First-principles data

Task: estimate the r2SCAN result for La3RhPd in R3.
Answer: crystallographic density Dx 7.61 g/cm3, formation energy with respect to competing phases 25 meV/atom, cohesive energy of the solid 4.95 eV/atom and DOS(EF) 0.93 per eV per atom